Simulation summary

When tetragonal Ba4AsTe2I [I4/mmm, tetragonal] (at the lattice parameters of Ba4SbTe2I) is calculated with r²SCAN, the computed minimum direct band gap is 1.211 eV.
We ran SCAN on orthorhombic ScSbO4 [Cmmm, orthorhombic] (+1.6% strain applied along the [010] axis) and found that its computed minimum direct band gap is 2.207 eV.
We ran HISS on MgCdSi2P4 [I-4] and found that its computed minimum direct band gap is 2.390 eV.
We ran CAM-B3LYP on orthorhombic CdSiPBi [I212121, orthorhombic] (-1.2% strain applied along the [010] axis) and found that its computed minimum direct band gap is 2.701 eV, its energy difference ΔE with respect to the unstrained lattice is 0.806 meV/atom and its uniaxial stress (tension positive) is -0.782 GPa.
We ran HISS+SOC on orthorhombic ordered Cd0.6Hg0.4S0.8Te0.2 [Imm2, orthorhombic] (biaxially strained by +3% in the (100) plane, cell otherwise fixed) and found that its computed minimum direct band gap is 0.703 eV, its energy difference ΔE with respect to the unstrained lattice is 19.02 meV/atom and its average in-plane stress (tensile positive) is 3.567 GPa.
When tetragonal Zn2CdS3 [I-4m2, tetragonal] (biaxially strained by +1.5% in the (001) plane) is calculated with GW (G0W0@PBE), the computed minimum direct band gap is 2.615 eV.
When monoclinic arsenic telluride (biaxially strained by -2% in the (001) plane) is calculated with HSE06+D3, the computed minimum direct band gap is 0.884 eV, the energy difference ΔE with respect to the unstrained lattice is 4.480 meV/atom and the average in-plane stress (tensile positive) is -1.394 GPa. As measured, unstrained As2Te3 (monoclinic, C2/m) has a band gap of 1.0 eV (0 K).
When InGaP2 [P3m1] is calculated with mBEEF, the computed minimum direct band gap is 1.008 eV. Experimentally, Ga0.5In0.5P (alloy, F-43m) has a band gap of 1.9 eV (298 K, direct, random alloy (disordered Ga/In)).
We ran PBEsol on orthorhombic AuRb3Br2 [Immm, orthorhombic] and found that its computed minimum direct band gap is 3.410 eV.
We ran HSE06 on Cd4MgZnSe5Te [Cm] and found that its computed minimum direct band gap is 1.655 eV.
When Pb5SnS2Te4 [Pm] (-2.4% biaxial strain in the (100) plane) is calculated with EV93, the computed minimum direct band gap is 0.727 eV.
When orthorhombic cadmium stannate (under uniaxial strain of +2.25% in the [001] direction, other dimensions fixed) is calculated with GW (G0W0@HSE06), the computed minimum direct band gap is 2.077 eV.
When Sb2O3 [P21/c] (-1.2% biaxial strain in the (010) plane) is calculated with HSE06+D3(BJ), the computed minimum direct band gap is 3.542 eV, the energy difference ΔE with respect to the unstrained lattice is 1.500 meV/atom and the average in-plane stress (tensile positive) is -1.221 GPa. Experimentally, unstrained Sb2O3 (orthorhombic, Pccn) has an optical gap of 3.3 eV.
When α-gallium oxide [R-3c, rhombohedral] is calculated with HLE16, the computed minimum direct band gap is 3.813 eV. As measured, it has a smallest direct gap of 5.3 eV (α (corundum)).
When monoclinic GaBiO3 [Cm, monoclinic] (pressure: 9 GPa) is calculated with mTASK, the computed minimum direct band gap is 4.182 eV.
We ran HSE06 on rhombohedral TaSc2LiO6 [R3, rhombohedral] (biaxially strained by +2.25% in the (0001) plane, cell otherwise fixed) and found that its computed minimum direct band gap is 5.952 eV, its energy difference ΔE with respect to the unstrained lattice is 12.75 meV/atom and its average in-plane stress (tensile positive) is 7.525 GPa.
We ran PBEsol on monoclinic ordered Cs2Si0.5Ge0.5S3 [Cm, monoclinic] (pressure: 2 GPa) and found that its computed minimum direct band gap is 2.552 eV.
We ran HISS on triclinic Au2InAsS4 [P1, triclinic] and found that its computed minimum direct band gap is 2.308 eV.
We ran HSE06 on monoclinic W2SrO6 [C2/m, monoclinic] (biaxially strained by -1% in the (001) plane) and found that its computed minimum direct band gap is 2.601 eV, its energy difference ΔE with respect to the unstrained lattice is 2.752 meV/atom and its average in-plane stress (tensile positive) is -3.148 GPa.
We ran Hartree-Fock on monoclinic ordered Ge0.625Si0.375 [Pm, monoclinic] (biaxially strained by +3.6% in the (001) plane) (remark: doubtful) and found that its computed minimum direct band gap is 5.525 eV.
We ran SCAN+rVV10 on tetragonal BiIr2Zr2Sb [P-4m2, tetragonal] and found that its computed minimum direct band gap is 1.188 eV.
When monoclinic Y2H2SeS3 [Pm, monoclinic] (-1.5% strain applied along the [010] axis) is calculated with DD-r2SCANH, the computed minimum direct band gap is 3.836 eV.
We ran LDA on InS [R-3m] and found that its computed minimum direct band gap is 0.545 eV. Measurements on InS (β, orthorhombic) find a smallest direct gap of 2.58 eV.
We ran HSE06 on CuGa2AsS2 [I-4m2] (+2% uniaxial strain along [100]) and found that its computed minimum direct band gap is 1.010 eV, its energy difference ΔE with respect to the unstrained lattice is 2.772 meV/atom and its uniaxial stress (tension positive) is 2.174 GPa.